Calculated properties

Si(110):H (1 H per top Si) + 4.8 HCl/nm², recoil ejection of H from the surface, momentum imparted along the outward normal to H lying 0.81 Å below the uppermost atom and held to the surface by 1 H-Si bond, 1.25 nm² surface cell at 0 K
functional: r²SCAN molecular dynamics
remark: not checked against measurements
outward kinetic energy of escaped hydrogen (estimated, 4.299 eV recoil): 0.17 eV
outward kinetic energy of escaped hydrogen (estimated, 5.614 eV recoil): 1.58 eV